WCoB [Pnma], r2SCAN-relaxed structure, b < a < c by r2SCAN with spin–orbit coupling => ballistic conductance per area (across the (111) plane) 0.207 ×10¹⁵ S/m²
LaPtGe [I4<sub>1</sub>md], r2SCAN-optimized geometry by r2SCAN with spin–orbit coupling => ballistic conductance per area (across the (001) plane) 0.269 ×10¹⁵ S/m², ballistic conductance per area (across the (100) plane) 0.320 ×10¹⁵ S/m², ballistic conductance per area (across the (110) plane) 0.355 ×10¹⁵ S/m², ballistic conductance per area (across the (101) plane) 0.325 ×10¹⁵ S/m², ballistic conductance per area (across the (111) plane) 0.355 ×10¹⁵ S/m²
Mo<sub>3</sub>Ir [Pm-3n], r2SCAN-optimized geometry by r²SCAN (remark: the lattice has imaginary phonons at 295 K in one or more functionals) => ballistic conductance per area (across the (001) plane) 0.758 ×10¹⁵ S/m², ballistic conductance per area (across the (110) plane) 0.835 ×10¹⁵ S/m², ballistic conductance per area (across the (111) plane) 0.885 ×10¹⁵ S/m²
SrMgIn<sub>3</sub> [I-4m2], r2SCAN-optimized geometry by r²SCAN => ballistic conductance per area (across the (001) plane) 0.217 ×10¹⁵ S/m², ballistic conductance per area (across the (100) plane) 0.322 ×10¹⁵ S/m², ballistic conductance per area (across the (110) plane) 0.352 ×10¹⁵ S/m², ballistic conductance per area (across the (101) plane) 0.312 ×10¹⁵ S/m², ballistic conductance per area (across the (111) plane) 0.343 ×10¹⁵ S/m²
HfSb [P2<sub>1</sub>3], r2SCAN-optimized geometry by r2SCAN with spin–orbit coupling => ballistic conductance per area (across the (001) plane) 0.389 ×10¹⁵ S/m², ballistic conductance per area (across the (110) plane) 0.386 ×10¹⁵ S/m², ballistic conductance per area (across the (111) plane) 0.396 ×10¹⁵ S/m²
YRu<sub>4</sub>Sn<sub>6</sub> [I-42m], r2SCAN-optimized geometry by r²SCAN => ballistic conductance per area (across the (001) plane) 0.201 ×10¹⁵ S/m², ballistic conductance per area (across the (100) plane) 0.182 ×10¹⁵ S/m², ballistic conductance per area (across the (110) plane) 0.173 ×10¹⁵ S/m², ballistic conductance per area (across the (101) plane) 0.193 ×10¹⁵ S/m², ballistic conductance per area (across the (111) plane) 0.187 ×10¹⁵ S/m²
Mg<sub>3</sub>Pt [P6<sub>3</sub>/mmc], r2SCAN-optimized geometry by HSE06 => ballistic conductance per area (across the (0001) plane) 0.685 ×10¹⁵ S/m², ballistic conductance per area (across the (10-10) plane) 0.670 ×10¹⁵ S/m², ballistic conductance per area (across the (11-20) plane) 0.655 ×10¹⁵ S/m², ballistic conductance per area (across the (10-11) plane) 0.698 ×10¹⁵ S/m²
Rb5Cd2Tl11 [Amm2], r2SCAN structure, axes a < c < b by HSE06 (remark: it may really have a gap in this method) => ballistic conductance per area (across the (111) plane) 0.201 ×10¹⁵ S/m²
Ti2AlN [P63/mmc] by TASK (remark: not checked against measurements) => ballistic conductance per area (across the (0001) plane) 0.476 ×10¹⁵ S/m², ballistic conductance per area (across the (10-10) plane) 0.534 ×10¹⁵ S/m², ballistic conductance per area (across the (11-20) plane) 0.536 ×10¹⁵ S/m², ballistic conductance per area (across the (10-11) plane) 0.548 ×10¹⁵ S/m², ballistic conductance per area (mean over all planes) 0.551 ×10¹⁵ S/m²
BaIrIn<sub>2</sub> [Cmcm], r²SCAN meta-GGA geometry, axes labelled b, c, a from longest to shortest by LAK => ballistic conductance per area (across the (001) plane) 0.364 ×10¹⁵ S/m², ballistic conductance per area (across the (100) plane) 0.405 ×10¹⁵ S/m², ballistic conductance per area (across the (010) plane) 0.220 ×10¹⁵ S/m², ballistic conductance per area (across the (110) plane) 0.389 ×10¹⁵ S/m², ballistic conductance per area (across the (101) plane) 0.398 ×10¹⁵ S/m², ballistic conductance per area (across the (011) plane) 0.343 ×10¹⁵ S/m²
LuNiBC [P4/nmm], r2SCAN-optimized geometry by r²SCAN => ballistic conductance per area (across the (001) plane) 0.346 ×10¹⁵ S/m², ballistic conductance per area (across the (100) plane) 0.287 ×10¹⁵ S/m², ballistic conductance per area (across the (110) plane) 0.311 ×10¹⁵ S/m², ballistic conductance per area (across the (101) plane) 0.304 ×10¹⁵ S/m², ballistic conductance per area (across the (111) plane) 0.316 ×10¹⁵ S/m²
γ-TiH [P4<sub>2</sub>/mmc], r2SCAN-optimized geometry by GGA-PBEsol (remark: the lattice has imaginary phonons at 295 K in one or more functionals) => ballistic conductance per area (across the (001) plane) 0.747 ×10¹⁵ S/m², ballistic conductance per area (across the (100) plane) 0.393 ×10¹⁵ S/m², ballistic conductance per area (across the (110) plane) 0.390 ×10¹⁵ S/m², ballistic conductance per area (across the (101) plane) 0.552 ×10¹⁵ S/m², ballistic conductance per area (across the (111) plane) 0.498 ×10¹⁵ S/m²
C16 CuAl<sub>2</sub>, r2SCAN-optimized geometry by LAK => ballistic conductance per area (across the (001) plane) 1.07 ×10¹⁵ S/m², ballistic conductance per area (across the (100) plane) 0.914 ×10¹⁵ S/m², ballistic conductance per area (across the (110) plane) 0.880 ×10¹⁵ S/m², ballistic conductance per area (across the (101) plane) 0.956 ×10¹⁵ S/m², ballistic conductance per area (across the (111) plane) 0.950 ×10¹⁵ S/m²
B33 HfNi [Cmcm], r2SCAN structure, axes a < c < b by r2SCAN with spin–orbit coupling => ballistic conductance per area (across the (111) plane) 0.557 ×10¹⁵ S/m²
MgOs3B4 [Cmcm], r2SCAN structure, axes a < c < b by LAK => ballistic conductance per area (across the (001) plane) 0.575 ×10¹⁵ S/m², ballistic conductance per area (across the (100) plane) 0.434 ×10¹⁵ S/m², ballistic conductance per area (across the (010) plane) 0.188 ×10¹⁵ S/m², ballistic conductance per area (across the (110) plane) 0.422 ×10¹⁵ S/m², ballistic conductance per area (across the (101) plane) 0.451 ×10¹⁵ S/m², ballistic conductance per area (across the (011) plane) 0.477 ×10¹⁵ S/m²
LiYGa<sub>4</sub> [P-6m2], r2SCAN-optimized geometry by HSE06 => ballistic conductance per area (across the (0001) plane) 0.0662 ×10¹⁵ S/m², ballistic conductance per area (across the (10-10) plane) 0.0834 ×10¹⁵ S/m², ballistic conductance per area (across the (11-20) plane) 0.0841 ×10¹⁵ S/m², ballistic conductance per area (across the (10-11) plane) 0.0818 ×10¹⁵ S/m²